Ca₂MgV₂O₈·2H₂O [P-1, triclinic] | r2SCAN | hole mass (at 13° from [10−1]) 2.0 m_e | hole mass (at 12° from [1−11]) 5.3 m_e | hole mass (at 14° from the normal to the ac plane) 6.6 m_e
ScTi₃ [P6₃/mmc, hexagonal] | r2SCAN | permittivity at 633 nm (ε1) 0.18 | permittivity at 633 nm (ε2) 25
BaCaAgZn [Amm2, orthorhombic] | r2SCAN | energy of formation -0.22 eV/atom
SrIrGa [P4/nmm, tetragonal] | r2SCAN | plasma frequency 0.57 eV | rms Fermi velocity 1.85 ×10⁵ m/s | resistivity times mean free path 318 ×10⁻¹⁶ Ω m² | lowest plasma frequency 0.45 eV | highest plasma frequency 0.62 eV | resistivity times mean free path along best axis 276 ×10⁻¹⁶ Ω m²